| Compound | Space group | Functional | Energy difference ΔE with respect to the I-4 phase [meV/atom] |
|---|---|---|---|
| zinc gallium sulfide (ZnGa2S4) | R3m, rhombohedral | MACE-MPA-0+D3(BJ) (machine-learned potential) | 123.0 |